Simulation summary

Al5Gd3O12 garnet was studied in r2SCAN+rVV10, where its bulk modulus equals 189 GPa. Within r2SCAN+rVV10, Ca4LaAsTe4 (I4/m) is found to have a bulk modulus of 45 GPa.